Q: What does DFT-HSE06 give for Cu2 Se3 Zr1 [C2/m, no. 12]?
A: The mean distance from Se to its 4 nearest neighbours is 2.554 Å.

Task: estimate the DFT-r2SCAN result for Cu3 S1 Se1 Tl1 [C2/m, no. 12].
Answer: mean distance from Se to its 4 nearest neighbours 2.453 Å and mean distance from S to its 4 nearest neighbours 2.299 Å

Q: What does DFT-r2SCAN give for Ag2Zn2In2Se5S [P1]?
A: The mean distance from Se to its 4 nearest neighbours is 2.579 Å.

Task: estimate the DFT-r2SCAN result for Hg4Se2STe [Amm2].
Answer: mean distance from Se to its 4 nearest neighbours 2.691 Å

Task: estimate the DFT-r2SCAN result for ordered Cd₀.₂₅Hg₀.₇₅Te₀.₅Se₀.₅ [C2, no. 5].
Answer: mean distance from Se to its 4 nearest neighbours 2.688 Å and mean distance from Te to its 4 nearest neighbours 2.832 Å

Task: estimate the DFT-r2SCAN result for Hg3Zn3Se3STe2 [Cm].
Answer: mean distance from Se to its 4 nearest neighbours 2.615 Å and mean distance from S to its 4 nearest neighbours 2.483 Å

Task: estimate the DFT-r2SCAN result for Ag3 Nb1 S2 Se1 Te1 [Cm, no. 8].
Answer: mean distance from Se to its 4 nearest neighbours 2.601 Å and mean distance from Te to its 4 nearest neighbours 2.746 Å

Task: estimate the DFT-r2SCAN result for Cd3SeS2 [Cmc21].
Answer: mean distance from Se to its 4 nearest neighbours 2.654 Å

Task: estimate the DFT-HSE06 result for Mg2Hg2SeS3 [Pm].
Answer: mean distance from Se to its 4 nearest neighbours 2.586 Å and mean distance from S to its 4 nearest neighbours 2.522 Å

Q: What does DFT-r2SCAN give for ordered Mg₀.₅Zn₀.₅BeSe₀.₅S₁.₅ [Cm, no. 8]?
A: The mean distance from Se to its 4 nearest neighbours is 2.350 Å and the mean distance from S to its 4 nearest neighbours is 2.268 Å.

Q: What does DFT-HSE06 give for ordered Mg₀.₂₅Cd₀.₂₅Zn₀.₅Se₀.₂₅S₀.₇₅ [Cm, no. 8]?
A: The mean distance from Se to its 4 nearest neighbours is 2.527 Å and the mean distance from S to its 4 nearest neighbours is 2.432 Å.

Q: What does DFT-r2SCAN give for ordered Mg₀.₅Cd₀.₂₅Zn₀.₂₅Se₀.₅S₀.₅ [C2, no. 5]?
A: The mean distance from Se to its 4 nearest neighbours is 2.559 Å and the mean distance from S to its 4 nearest neighbours is 2.453 Å.

Q: What does DFT-HSE06 give for Ag2In2SeSTe2 [C2]?
A: The mean distance from Se to its 4 nearest neighbours is 2.682 Å and the mean distance from S to its 4 nearest neighbours is 2.552 Å.

Q: What does DFT-HSE06 give for ordered LiTlS₀.₅Te₀.₅Se [P1, no. 1]?
A: The mean distance from Se to its 4 nearest neighbours is 2.622 Å.

Q: What does DFT-r2SCAN give for Hg3STeSe [P21]?
A: The mean distance from Se to its 4 nearest neighbours is 2.688 Å and the mean distance from Te to its 4 nearest neighbours is 2.832 Å.

Task: estimate the DFT-r2SCAN result for ordered CuGa₂AsSe₁.₅S₀.₅ [C2, no. 5].
Answer: mean distance from Se to its 4 nearest neighbours 2.436 Å and mean distance from S to its 4 nearest neighbours 2.310 Å

Task: estimate the DFT-HSE06 result for ordered Cd₀.₅Zn₀.₅S₀.₂₅Te₀.₂₅Se₀.₅ [Amm2, no. 38].
Answer: mean distance from Se to its 4 nearest neighbours 2.580 Å

Q: What does DFT-PBEsol give for ordered Ag₂HgSiTe₂.₅Se₁.₅ [P1, no. 1]?
A: The mean distance from Se to its 4 nearest neighbours is 2.593 Å.

Task: estimate the DFT-r2SCAN result for Cd4 Pb1 Se4 Te1 [Cm, no. 8].
Answer: mean distance from Se to its 4 nearest neighbours 2.739 Å

Q: What does HSE06+D3 give for Cl4 S1 Sc4 Se3 [Fmm2, no. 42]?
A: The mean distance from Se to its 4 nearest neighbours is 2.682 Å.

Task: estimate the DFT-HSE06 result for Cd6 S1 Se3 Te2 [C2, no. 5].
Answer: mean distance from Se to its 4 nearest neighbours 2.676 Å and mean distance from S to its 4 nearest neighbours 2.582 Å

Task: estimate the DFT-HSE06 result for S2 Se4 Te1 Zn7 [Cm, no. 8].
Answer: mean distance from Se to its 4 nearest neighbours 2.471 Å and mean distance from S to its 4 nearest neighbours 2.374 Å

Q: What does DFT-HSE06 give for LiAgAl2Te2Se2 [C2]?
A: The mean distance from Se to its 4 nearest neighbours is 2.518 Å and the mean distance from Te to its 4 nearest neighbours is 2.693 Å.

Task: estimate the DFT-HSE06 result for ordered Mg₀.₂₅Cd₀.₂₅Zn₀.₅Se₀.₇₅S₀.₂₅ [Cm, no. 8].
Answer: mean distance from Se to its 4 nearest neighbours 2.541 Å and mean distance from S to its 4 nearest neighbours 2.440 Å